compound; space group; case; method; remark; result
Al5CoRh2W2; P-1, no. 2; C2/m order; DFT-r2SCAN; -; N(E) within ~0.4 eV of EF 0.415 states/eV per atom
AgSn2Sb; R-3m; P2/m order with 50% unlike pairs; DFT-r2SCAN; doubtful; "N(E) within ~0.4 eV of EF 0.414 states/eV per atom; ΔE relative to the R-3m configuration -0.002 meV per atom"